Q: What does r2SCAN+rVV10 give for the reaction GeH4(g) → GeH3* + H* (dissociative adsorption; GeH3 goes to the Al atom and H to the N atom) at two top atoms that face each other across a trough (bare Al and bare N) on AlN(10-10) clean surface (A = 1.23 nm² per surface cell)?
A: The r(Ge-Al), bond formed, in the product geometry is 2.55 angstrom and the r(H-N), bond formed, in the product geometry is 1.02 angstrom.